With RPBE, we obtain for the (11-20) surface of CSi3 (P3m1) (3.4 Å film) an E_vac − E_VBM of 4.5 eV.